Computed values

| crystal | system | method | remark | result |
|---|---|---|---|---|
| gaseous Sn(NEtMe)4 | name: tetrakis(ethylmethylamido)tin | ωB97M-V//ωB97X-D3(BJ) | - | fraction of the relaxed anion's excess-electron orbital outside the occupied free-atom shells 4 %; excess-electron orbital RMS radius (optimised anion) 2.2 Å |
| amorphous mixed oxide of indium, gallium and zinc in the atomic proportions 2:1:1 | O atom (neighbours Ga at 2.03 Å (which has 5 O), In at 2.03 Å (4 O), In at 2.14 Å (5 O), In at 2.39 Å (7 O); 2.75 Å from the defect) at an O vacancy (charge +2; the missing O was bonded to 3 In and 1 Zn; nearest metals In at 2.4 Å, Zn at 2.5 Å, In at 2.6 Å, In at 2.6 Å and In at 3.4 Å), broadening width 1 eV, energies corrected to reproduce the experimental peak in ZnO | r2SCAN with a full core hole | not checked against measurements; a learned potential made the glass | oxygen K-edge photoabsorption cross section at peak 1 of 3 0.76 Mb; O K-edge XAS peak cross-section (peak 2 of 3) 0.75 Mb; absolute height of the 3rd of 3 oxygen K-edge absorption peaks 0.79 Mb |
| bare Mo(110) | reaction InCp → In* + C5H5* (InCp = (cyclopentadienyl)indium), 1.12 nm² cell | r2SCAN+rVV10 | this method missed its lab check on barriers; a higher saddle may lie on the way | saddle-point energy relative to the isolated reactants -2.59 eV |
| the gas-phase dissociative electron attachment e⁻ + PH(CF3) → PH + CF3⁻ | - | B2GP-PLYP-D3(BJ)//ωB97X-D3(BJ) | not checked against measurements | Eth (thermochemical, 0 K) 1.09 eV |
| amorphous mixed oxide of indium, gallium and zinc in the atomic proportions 10:1:1 | O atom (bonded to 3 In and 1 Zn at 2.02 to 2.19 Å), quenched structure 4, no defects | HSE06 on r2SCAN geometries | such values missed their lab check; a learned potential made the glass | ¹⁷O quadrupolar coupling constant C_Q -2.61 MHz |
| clean (111) surface of copper | O atom (bonded to O, and to 2 Cu of the surface; one of 2 alike) of intact adsorbed O2, 1.14 nm⁻² coverage | r2SCAN+rVV10 | - | O–O bond length 1.50 Å; shortest O–Cu bond length to the surface 1.91 Å; maximum O–Cu bond distance to the substrate 2.08 Å; height h above the top non-H atom of the adsorbate-free slab 1.5 Å |
| reaction Ti(CH3)2Cl2* + H* → Ti(CH3)Cl2* + CH4* on Al-terminated Al3Ti(110) | - | rev-vdW-DF2 | this method puts whole depositions too far uphill | reaction energy at infinite separation of the adsorbed species -0.17 eV |
| polar orthorhombic (Pca21) ZrO2 with La on 12.5% of the cation sites and compensating vacancies on 3.12% of the O sites, with the dopants filling adjacent cation planes in turn, normal to the polar phase's b axis | stress-free, Zr28La4O62 cell, lowest unconstrained path found for polarization reversal in 32 formula units | r2SCAN+rVV10 | - | cell volume per cation at the saddle point 35.37 Å^3; theoretical energy band gap (at the transition state) 4.0 eV |
| Ta(CH3O)3(NH)_ad on N-term. ε-TaN(10-11) | - | rev-vdW-DF2 | - | Bader net charge Q_ads -0.53 e; ΔWF on adsorption, 1.12 nm² per adsorbate -0.95 eV; ω_max of the adsorbate (harmonic) 3267 cm-1 |
| adsorbed SiClI3 on Si-terminated CoSi2(111) | - | detailed balance with unit sticking on r2SCAN+rVV10//rev-vdW-DF2 | the same calculation in rev-vdW-DF2 missed its lab check on binding energies | log₁₀ of the desorption rate coefficient in s⁻¹ at 200 °C 10.8; log₁₀ of the desorption rate coefficient in s⁻¹ at 300 °C 11.8; log₁₀ of the desorption rate coefficient in s⁻¹ at 400 °C 12.6 |
| amorphous mixed oxide of indium, gallium and zinc in the atomic proportions 4:1:1 | O atom (bonded to 4 In; 2.65 Å from the defect) at an O vacancy holding one H (charge -1; as H on metal; the missing O was bonded to 4 In; nearest metals Ga at 1.7 Å, In at 1.7 Å, In at 1.8 Å, In at 3.2 Å and Zn at 3.6 Å) | DFT (r2SCAN) | not checked against measurements; a learned potential made the glass; it may ionize in a larger cell; metals trap two of the electrons, and in HSE06 such forms are almost never as stable as charge +1; without the cell's charged background, about 0.2 eV higher per unit of positive charge; with the core hole its sign may differ | initial-state O 1s core-level binding energy shift relative to the O average in the defect-free film -0.05 eV; initial-state O 1s core-level binding energy shift relative to the same atom in the defect-free structure 0.12 eV |
| elementary step CH3C(O)NC* + * → CH2C(O)NC* + H* on Ru(10-15) | - | optB88-vdW//rev-vdW-DF2 | the same calculation in rev-vdW-DF2 missed its lab check | activation barrier relative to the adsorbed reactant 0.55 eV |